DFT results

DFT-r2SCAN predicts that Hf4N (space group Pm-3m) has an equilibrium crystal shape (ECS) elongation of 1, a flatness of the Wulff polyhedron of 1, a fraction of the Wulff shape covered by the predominant {hkl} family of 54 %, an average surface energy γ_avg of the Wulff particle of 1.933 J m⁻², an energy of formation of a 5 nm nanocrystal of -0.481 eV atom⁻¹ and a degree of sphericity of the equilibrium crystal habit of 0.93.
DFT-r2SCAN predicts that Zr3N (space group R-3c) has an equilibrium crystal shape (ECS) elongation of 1.1, a flatness of the Wulff polyhedron of 1, an average surface energy γ_avg of the Wulff particle of 1.922 J m⁻², an energy of formation of a 5 nm nanocrystal of -0.750 eV atom⁻¹ and a degree of sphericity of the equilibrium crystal habit of 0.96.